Calculations on intermetallic Ru$_4$Ir(10$\bar{1}$1) [R$\bar{3}$m] (thickness t = 4.6 Å) with HSE06 hybrid DFT yield a work function φ of 5.10 eV.

With HISS, we obtain for a (110) slab of intermetallic MgRuGa (thickness ≈ 14 Å, Sn substituted for the outermost Ga) a work function φ of 4.32 eV.

With DFT (PBEsol), we obtain for the (101) surface of Y3CuZn2 [P4/mmm] (9.9 Å film) a work function φ of 3.40 eV.

With DFT (PBEsol), we obtain for W substituting for Nb in a sheet of Nb3Br8 (1 in 9) a work function φ of 4.37 eV.

With DFT-LDA, we obtain for intermetallic Ca$_6$GaAl(100) [I4/mmm] (thickness t = 13.1 Å) a work function φ of 3.14 eV.

With r2SCAN meta-GGA, we obtain for the (10-10) surface of Hf2NbC3 [P-3m1] (5.6 Å film) a work function φ of 3.63 eV.

Calculations on intermetallic Nb$_8$Rh(110) [I4/mmm] (thickness t = 13.7 Å) with r2SCAN+rVV10 yield a work function φ of 4.68 eV.

Calculations on La$_3$Co$_2$Si$_2$N$_3$(100) [I4/mmm] (thickness t = 7.5 Å) with optPBE-vdW yield a work function φ of 3.14 eV.

Calculations on the (100) surface of Sn2HgBi2 [P-1] (4.4 Å film) with DFT-LDA (remark: doubtful) yield a work function φ of 4.16 eV.

With r2SCAN meta-GGA, we obtain for the (010) surface of Ti3Se4 [C2/m] (6.9 Å film) a work function φ of 4.84 eV.

With DFT (PBEsol), we obtain for the (100) facet of SrRhPdP$_2$ (strontium rhodium palladium phosphide) [I$\bar{4}$m2] (thickness t = 6.2 Å) a work function φ of 3.76 eV.

Calculations on the (110) surface of PtGaAl4 [I41/amd] (10.5 Å film) with r2SCAN+SOC yield a work function φ of 4.56 eV.

With r2SCAN meta-GGA, we obtain for the (100) facet of Co$_3$Al$_2$B$_2$ (cobalt aluminum boride) [Cmmm] (thickness t = 4.4 Å) (remark: doubtful: the cell's symmetry or starting geometry may have kept it from a lower structure) a work function φ of 4.68 eV.

With r2SCAN meta-GGA, we obtain for intermetallic IrRhAl$_4$(010) [C2/m] (thickness t = 7.1 Å) a work function φ of 4.53 eV.

Calculations on a (001) slab of GeO$_2$ (germanium dioxide) (thickness ≈ 10 Å, Se substituted for the outermost O) with DFT (PBEsol) (remark: doubtful) yield a work function φ of 4.89 eV.

Calculations on intermetallic Hf$_5$CuZn$_4$(110) [P4/mmm] (thickness t = 9.2 Å) with HSEsol yield a work function φ of 4.38 eV.

With HSEsol, we obtain for the (001) facet of Mn$_4$CuS$_8$ (manganese copper sulfide) [F$\bar{4}$3m] (thickness t = 9.2 Å) (remark: not the ground state; doubtful: this k-mesh is coarse for a metal) a work function φ of 5.84 eV.

With r2SCAN meta-GGA, we obtain for a (010) film of MnPdTe4 (about 8 Å thick ({11-20} on the underlying hexagonal axes), with Ni for the outermost Mn) a work function φ of 4.80 eV.

With r2SCAN meta-GGA, we obtain for the (001) surface of Y4Ga2N [I4/mmm] (22.3 Å film) a work function φ of 2.82 eV.

Calculations on intermetallic Mg$_4$CuIn(010) [C2/c] (thickness t = 12.4 Å) with r2SCAN meta-GGA yield a work function φ of 3.80 eV.

With r2SCAN+rVV10, we obtain for the (010) facet of La$_3$Ni$_2$Ge$_2$ (lanthanum nickel germanide) [Immm] (thickness t = 8.6 Å) a work function φ of 2.81 eV.

With DFT (PBEsol), we obtain for intermetallic Sc$_5$Co$_4$Cu(101) [P4/mmm] (thickness t = 12.0 Å) a work function φ of 3.62 eV.

With MVS, we obtain for intermetallic MgScZr$_2$(110) [P4mm] (thickness t = 8.9 Å) a work function φ of 3.57 eV.

Calculations on a (0001) slab of BaMo$_3$Te$_3$ (barium molybdenum telluride) (thickness ≈ 11 Å, Ca substituted for the outermost Ba) with HSE06 hybrid DFT yield a work function φ of 3.47 eV.

With DFT (PBEsol), we obtain for the (001) surface of ZrTa5Mo6 [Immm] (13.6 Å film) a work function φ of 4.76 eV.

Calculations on intermetallic Mg$_2$LaPt(010) [Cmcm] (thickness t = 15.5 Å) with DFT (PBEsol) yield a work function φ of 2.76 eV.

With r2SCAN meta-GGA, we obtain for the (11$\bar{2}$0) facet of SrNiSi$_2$ (strontium nickel silicide) [R3m] (thickness t = 9.7 Å) a work function φ of 3.31 eV.

With r2SCAN meta-GGA, we obtain for a (111) film of Y6Al2C (about 11 Å thick (on the ordered crystal's own axes)) a work function φ of 3.62 eV.

With DFT (PBEsol), we obtain for a (100) slab of intermetallic SrAu$_5$Zn (thickness ≈ 11 Å, Ag substituted for the outermost Au) a work function φ of 4.17 eV.

Calculations on a (110) film of Hf2ZnIn (about 8 Å thick, with Al for the outermost In) with DFT (PBEsol) yield a work function φ of 3.90 eV.

Calculations on intermetallic Sc$_5$ZrIn$_4$(110) [P4/mmm] (thickness t = 9.3 Å) with vdW-DF3-opt1 yield a work function φ of 3.86 eV.

With AM05, we obtain for intermetallic Mg$_6$AuGa(100) [I4/mmm] (thickness t = 12.3 Å) a work function φ of 3.43 eV.